Simulation summary

## RbSbO2 (#15), neutral Cu interstitial, 32-site supercell
DFT-PBEsol results
total spin magnetic moment of the cell: 1 Bohr magnetons
maximum spin magnetic moment on a single atom: 0.050 Bohr magnetons

## RbGeBr2I (#11), neutral I-site vacancy, 30-site supercell
DFT (LDA) results
total spin magnetic moment of the cell: 1 Bohr magnetons
maximum spin magnetic moment on a single atom: 0.177 Bohr magnetons

## CuBC4N4 (#215), Mo-on-Cu substitution, on 1 of 4 sublattice sites
BLYP+U results
total spin magnetic moment of the cell: 0.997 Bohr magnetons
maximum spin magnetic moment on a single atom: 0.401 Bohr magnetons

## LaAgCdP2 (P3m1), neutral P vacancy (next to 3 Ag, 1 Cd and 3 La), 45-atom cell
r²SCAN0 results
remark: doubtful
total spin magnetic moment of the cell: 1 Bohr magnetons

## Mg3Cd3Se4Te2 (P1), neutral Cd vacancy (site 2 of 3), 24-atom cell
vdW-DF2 results
remark: doubtful: the moment doesn't fit the electron count, so bands are partly filled on this k-mesh
total spin magnetic moment of the cell: 1.229 Bohr magnetons
maximum spin magnetic moment on a single atom: 0.293 Bohr magnetons

## LiScAs2O7 (#5), N-on-O substitution (site 1 of 4), on 1 of 21 sublattice sites
DFT-PBEsol results
total spin magnetic moment of the cell: 1 Bohr magnetons
maximum spin magnetic moment on a single atom: 0.582 Bohr magnetons

## ordered Sn0.5Ge2.5N4 (#82), neutral N-site vacancy (next to 3 Ge), 28-site supercell
DFT-r2SCAN results
total spin magnetic moment of the cell: 1 Bohr magnetons
maximum spin magnetic moment on a single atom: 0.241 Bohr magnetons

## CrPt6Sb (#123), neutral Sb-site vacancy, 32-site supercell
DFT-HSE06 results
remark: doubtful
total spin magnetic moment of the cell: 16.75 Bohr magnetons

## BaV2O6 (#12), neutral vanadium-site vacancy, 27-site supercell
PBEsol+U results
total spin magnetic moment of the cell: 3 Bohr magnetons
maximum spin magnetic moment on a single atom: 0.967 Bohr magnetons

## HAlSO5 (#15), neutral Al-site vacancy, 32-site supercell
DFT-r2SCAN results
total spin magnetic moment of the cell: 3 Bohr magnetons
maximum spin magnetic moment on a single atom: 0.721 Bohr magnetons

## YSc7N8 (#225), neutral Sc-site vacancy (site 1 of 2), 32-site supercell
BEEF-vdW results
remark: doubtful
total spin magnetic moment of the cell: 0.425 Bohr magnetons
maximum spin magnetic moment on a single atom: 0.053 Bohr magnetons

## KTaO3 (#221), Al-on-Ta substitution, on 1 of 8 sublattice sites
WC results
total spin magnetic moment of the cell: 1.919 Bohr magnetons
maximum spin magnetic moment on a single atom: 0.192 Bohr magnetons

## Mg2Zn5S6Se (R3m), In substituting for Zn (site 5 of 5), 1 in 15
DFT-PBEsol results
remark: doubtful: the moment doesn't fit the electron count, so bands are partly filled on this k-mesh
total spin magnetic moment of the cell: 0.875 Bohr magnetons
maximum spin magnetic moment on a single atom: 0.206 Bohr magnetons

## CaY2Se4 (#10), neutral Se-site vacancy (5-fold site), 28-site supercell
DFT-PBEsol results
remark: doubtful
total spin magnetic moment of the cell: 0.336 Bohr magnetons
maximum spin magnetic moment on a single atom: 0.024 Bohr magnetons

## ordered In0.625Al0.375P (#8), Ge-on-P substitution (site 1 of 8), on 1 of 16 sublattice sites
DFT-r2SCAN results
remark: doubtful: the moment doesn't fit the electron count, so bands are partly filled on this k-mesh
total spin magnetic moment of the cell: 0.556 Bohr magnetons
maximum spin magnetic moment on a single atom: 0.143 Bohr magnetons

## ordered ZnS0.25Se0.25Te0.5 (#160), Sb-on-Zn substitution (next to 3 S and 1 Te), on 1 of 16 sublattice sites
BLYP results
remark: doubtful: the moment doesn't fit the electron count, so bands are partly filled on this k-mesh
total spin magnetic moment of the cell: 0.892 Bohr magnetons
maximum spin magnetic moment on a single atom: 0.233 Bohr magnetons

## BaCdP2O7 (P-1), Cs substituting for Ba, 1 in 4
PBEsol+D3(BJ) results
total spin magnetic moment of the cell: 1 Bohr magnetons
maximum spin magnetic moment on a single atom: 0.210 Bohr magnetons

## Ti3TaCoAl5 (#99), neutral Ta-site vacancy, 40-site supercell
DFT-PBEsol results
remark: doubtful
total spin magnetic moment of the cell: 0.390 Bohr magnetons

## Cs2ZrO3 (#63), neutral Cs-site vacancy, 36-site supercell
DFT (LDA) results
total spin magnetic moment of the cell: 0.997 Bohr magnetons
maximum spin magnetic moment on a single atom: 0.072 Bohr magnetons

## In3Al2AsSb4 (Imm2), neutral Sb vacancy (site 3 of 4), 30-atom cell
DFT (LDA) results
remark: doubtful
total spin magnetic moment of the cell: 0.000 Bohr magnetons
maximum spin magnetic moment on a single atom: 0.000 Bohr magnetons

## Ag3CuF8 (#166), Cd-on-Cu substitution, on 1 of 4 sublattice sites
DFT-PBEsol results
remark: doubtful: the moment doesn't fit the electron count, so bands are partly filled on this k-mesh
total spin magnetic moment of the cell: 0.552 Bohr magnetons
maximum spin magnetic moment on a single atom: 0.618 Bohr magnetons

## Li5CuO4 (#12), neutral Cu-site vacancy, 40-site supercell
DFT-r2SCAN results
total spin magnetic moment of the cell: 3 Bohr magnetons
maximum spin magnetic moment on a single atom: 0.628 Bohr magnetons

## AgTlGeF6 (#149), O-on-F substitution, 16.7% O doping
rMGGAC results
total spin magnetic moment of the cell: 1 Bohr magnetons
maximum spin magnetic moment on a single atom: 0.476 Bohr magnetons

## antiferrodistortive SrTiO3, H-on-O substitution (6-fold site), on 1 of 24 sublattice sites
DFT-PBEsol results
remark: doubtful
total spin magnetic moment of the cell: 0.454 Bohr magnetons
maximum spin magnetic moment on a single atom: 0.059 Bohr magnetons